Computed values

1. W (Im-3m), randomly placed Si atoms on W sites, 12.0 per 100 lattice sites, atoms at rest, averaged over directions: LDA + Kubo-Greenwood on PBEsol geometries (remark: not checked against measurements; spin-orbit coupling, which is left out, would probably raise it) residual resistivity ρ0 114 uOhm cm, residual electrical resistivity normalized by defect concentration 9.5 μΩ cm per % of sites
2. TiC (#225), silicon atoms randomly occupying titanium lattice sites, 2.9 defects per 100 lattice sites, i.e. 6% of the Ti sublattice, static lattice, directionally averaged: r²SCAN + Kubo-Greenwood on PBEsol geometries (remark: not checked against measurements; over 15% unsure, as the sampled cells differ; the extrapolation to zero broadening is over 20% unsure; the cells have too few levels near the Fermi level for a sure extrapolation; unreliable and perhaps mostly an artifact, as the method gives even the perfect crystal a sizable resistivity; functionals differ widely on it) residual resistivity ρ0 9.4 uOhm cm, residual electrical resistivity normalized by defect concentration 3.3 μΩ cm per % of sites
3. AlIr (#221), antisite mixing between the sublattices, degree of long-range order η = 0.91, 1 for perfect order, 0 for a random alloy, no lattice vibrations, isotropic average: r²SCAN + Kubo-Greenwood on PBEsol geometries (remark: not checked against measurements; over 15% unsure, as the sampled cells differ; spin-orbit coupling, which is left out, would probably raise it; a cell changed shape, which a film might not allow) residual resistivity ρ0 191 uOhm cm
4. Al3Ta (I4/mmm), randomly placed Ta vacancies, D022 structure, 6.2 per 100 lattice sites, or 25% of the Ta sites, atoms at rest, averaged over directions: r²SCAN + Kubo-Greenwood on PBEsol geometries (remark: not checked against measurements; the true value may be far higher, owing to localization; may be somewhat high, as the method gives the perfect crystal a resistivity too; the host has few or slow carriers, so it may be off severalfold; spin-orbit coupling, which is left out, would probably raise it) residual resistivity ρ0 303 uOhm cm, residual electrical resistivity normalized by defect concentration 48 μΩ cm per % of sites
5. AlOs (#221), randomly distributed Os vacancies, 6.1 defects per 100 lattice sites, i.e. 12% of the Os sublattice, static lattice, directionally averaged: LDA + Kubo-Greenwood on PBEsol geometries (remark: not checked against measurements; spin-orbit coupling, which is left out, would probably raise it) residual resistivity ρ0 47.0 uOhm cm, residual electrical resistivity normalized by defect concentration 7.7 μΩ cm per % of sites
6. TaC (#225), randomly distributed Ta vacancies, 2.9 defects per 100 lattice sites, i.e. 6% of the Ta sublattice, static lattice, directionally averaged: PBEsol + Kubo-Greenwood (remark: not checked against measurements) residual resistivity ρ0 34.4 uOhm cm, residual electrical resistivity normalized by defect concentration 12 μΩ cm per % of sites
7. IrAl3 (#194), randomly distributed Al vacancies, 6.2 defects per 100 lattice sites, i.e. 8% of the Al sublattice, static lattice, directionally averaged: r²SCAN + Kubo-Greenwood on PBEsol geometries (remark: not checked against measurements; over 15% unsure, as the sampled cells differ; the perfect host distorts too) residual resistivity ρ0 90.8 uOhm cm, residual electrical resistivity normalized by defect concentration 15 μΩ cm per % of sites
8. amorphous Co35Al65, melt-quenched, atoms at rest: PBEsol + Kubo-Greenwood (remark: the same calculation in r2SCAN missed its lab check on glasses; a learned potential made the glass) residual resistivity 199 uOhm cm
9. Mo (#229), boron atoms inserted at random interstitial positions, 6.0 defects per 100 lattice sites, static lattice, directionally averaged: r²SCAN + Kubo-Greenwood on PBEsol geometries (remark: not checked against measurements) residual resistivity ρ0 32.3 uOhm cm, residual electrical resistivity normalized by defect concentration 5.4 μΩ cm per % of sites
10. ScAl3 (#221), nitrogen atoms inserted at random interstitial positions, 5.8 defects per 100 lattice sites, static lattice, directionally averaged: r²SCAN + Kubo-Greenwood on PBEsol geometries (remark: not checked against measurements) residual resistivity ρ0 75.1 uOhm cm, residual electrical resistivity normalized by defect concentration 13 μΩ cm per % of sites
11. Al3Ni2 (#164), randomly distributed Al vacancies, 12.0 defects per 100 lattice sites, i.e. 20% of the Al sublattice, static lattice, directionally averaged: LDA + Kubo-Greenwood on PBEsol geometries (remark: not checked against measurements; the lattice partly rebuilt itself on relaxing; a cell changed shape, which a film might not allow) residual resistivity ρ0 63.5 uOhm cm, residual electrical resistivity normalized by defect concentration 5.3 μΩ cm per % of sites
12. AlNi (#221), antisite mixing between the sublattices, degree of long-range order η = 0.91, 1 for perfect order, 0 for a random alloy, no lattice vibrations, isotropic average: r²SCAN + Kubo-Greenwood on PBEsol geometries (remark: not checked against measurements) residual resistivity ρ0 16.3 uOhm cm
13. CuAl2 (I4/mcm), randomly placed Cu atoms on Al sites, 2.9 per 100 lattice sites, or 4% of the Al sites, atoms at rest, averaged over directions: PBEsol + Kubo-Greenwood (remark: not checked against measurements) residual resistivity ρ0 5.8 uOhm cm, residual electrical resistivity normalized by defect concentration 2.0 μΩ cm per % of sites
14. Al3Ru2 (#139), randomly distributed Ru vacancies, 3.0 defects per 100 lattice sites, i.e. 8% of the Ru sublattice, static lattice, directionally averaged: r²SCAN + Kubo-Greenwood on PBEsol geometries (remark: not checked against measurements) residual resistivity ρ0 67.2 uOhm cm, residual electrical resistivity normalized by defect concentration 22 μΩ cm per % of sites
15. TiAl3 (#139), randomly distributed Ti vacancies, tetragonal D022, Ti-site defect fraction 12%, equivalent to 3.1 in every 100 lattice sites, static atoms, orientationally averaged: PBEsol + Kubo-Greenwood (remark: not checked against measurements) residual resistivity ρ0 109 uOhm cm, residual electrical resistivity normalized by defect concentration 35 μΩ cm per % of sites
16. amorphous-phase Ti36W54N10, melt-quenched, static structure: LDA + Kubo-Greenwood on PBEsol geometries (remark: the same calculation in r2SCAN missed its lab check on glasses; its elements have begun to separate, so it may depend on the cell's size; a learned potential made the glass) residual resistivity 135 uOhm cm
17. Al3Zr (I4/mmm), antisite disorder, D023 structure, long-range order parameter 0.00, where 1 is ordered and 0 random, atoms at rest, averaged over directions: PBEsol + Kubo-Greenwood (remark: not checked against measurements; the lattice partly rebuilt itself on relaxing; a cell changed shape, which a film might not allow) residual resistivity ρ0 130 uOhm cm
18. NiSi2 (#225), silicon atoms randomly occupying nickel lattice sites, 5.8 defects per 100 lattice sites, i.e. 17% of the Ni sublattice, static lattice, directionally averaged: r²SCAN + Kubo-Greenwood on PBEsol geometries (remark: not checked against measurements; a cell changed shape, which a film might not allow) residual resistivity ρ0 86.5 uOhm cm, residual electrical resistivity normalized by defect concentration 15 μΩ cm per % of sites
19. PtAl (P213), randomly placed Al vacancies, 6.2 per 100 lattice sites, or 12% of the Al sites, atoms at rest, averaged over directions: LDA + Kubo-Greenwood on PBEsol geometries (remark: not checked against measurements; may be somewhat high, as the method gives the perfect crystal a resistivity too; the host has few or slow carriers, so it may be off severalfold; spin-orbit coupling, which is left out, would probably lower it) residual resistivity ρ0 75.9 uOhm cm, residual electrical resistivity normalized by defect concentration 12 μΩ cm per % of sites
20. RuSi (#221), oxygen atoms inserted at random interstitial positions, 2.8 defects per 100 lattice sites, static lattice, directionally averaged: r²SCAN + Kubo-Greenwood on PBEsol geometries (remark: not checked against measurements) residual resistivity ρ0 60.5 uOhm cm, residual electrical resistivity normalized by defect concentration 21 μΩ cm per % of sites
21. Ta (#229), oxygen atoms inserted at random interstitial positions, 3.0 defects per 100 lattice sites, static lattice, directionally averaged: LDA + Kubo-Greenwood on PBEsol geometries (remark: not checked against measurements) residual resistivity ρ0 13.8 uOhm cm, residual electrical resistivity normalized by defect concentration 4.6 μΩ cm per % of sites
22. Mo2N (#141), oxygen atoms randomly occupying nitrogen lattice sites, 12.0 defects per 100 lattice sites, i.e. 36% of the N sublattice, static lattice, directionally averaged: PBEsol + Kubo-Greenwood (remark: not checked against measurements; may be somewhat high, as the method gives the perfect crystal a resistivity too; the perfect host distorts too; even the perfect host changes shape in PBEsol, so it may not keep this structure; a cell changed shape, which a film might not allow) residual resistivity ρ0 38.3 uOhm cm, residual electrical resistivity normalized by defect concentration 3.2 μΩ cm per % of sites
23. Al2Au (#225), randomly distributed Au vacancies, 5.8 defects per 100 lattice sites, i.e. 17% of the Au sublattice, static lattice, directionally averaged: PBEsol + Kubo-Greenwood (remark: not checked against measurements; spin-orbit coupling, which is left out, would probably raise it; many defects may have changed form on relaxing) residual resistivity ρ0 24.7 uOhm cm, residual electrical resistivity normalized by defect concentration 4.3 μΩ cm per % of sites
24. Cu (Fm-3m), randomly placed interstitial H atoms, 2.9 per 100 lattice sites, atoms at rest, averaged over directions: r²SCAN + Kubo-Greenwood on PBEsol geometries (remark: not checked against measurements) residual resistivity ρ0 3.9 uOhm cm, residual electrical resistivity normalized by defect concentration 1.4 μΩ cm per % of sites
25. Ti5Si3 (#193), silicon atoms randomly occupying titanium lattice sites, 6.2 defects per 100 lattice sites, i.e. 10% of the Ti sublattice, static lattice, directionally averaged: LDA + Kubo-Greenwood on PBEsol geometries (remark: not checked against measurements; may be somewhat high, as the method gives the perfect crystal a resistivity too; the host has few or slow carriers, so it may be off severalfold) residual resistivity ρ0 178 uOhm cm, residual electrical resistivity normalized by defect concentration 28 μΩ cm per % of sites
26. AlRu (#221), chlorine atoms randomly occupying ruthenium lattice sites, 6.1 defects per 100 lattice sites, i.e. 12% of the Ru sublattice, static lattice, directionally averaged: r²SCAN + Kubo-Greenwood on PBEsol geometries (remark: not checked against measurements; many defects may have changed form on relaxing) residual resistivity ρ0 138 uOhm cm, residual electrical resistivity normalized by defect concentration 23 μΩ cm per % of sites
27. RhSi (Pnma), randomly placed Si vacancies, 6.0 per 100 lattice sites, or 12% of the Si sites, atoms at rest, averaged over directions: r²SCAN + Kubo-Greenwood on PBEsol geometries (remark: not checked against measurements; the host has few or slow carriers, so it may be off severalfold; a cell changed shape, which a film might not allow) residual resistivity ρ0 194 uOhm cm, residual electrical resistivity normalized by defect concentration 32 μΩ cm per % of sites
28. Rh2Si (Pnma), randomly placed Si vacancies, 6.2 per 100 lattice sites, or 19% of the Si sites, atoms at rest, averaged over directions: r²SCAN + Kubo-Greenwood on PBEsol geometries (remark: not checked against measurements; may be somewhat high, as the method gives the perfect crystal a resistivity too; the perfect host distorts too) residual resistivity ρ0 85.9 uOhm cm, residual electrical resistivity normalized by defect concentration 14 μΩ cm per % of sites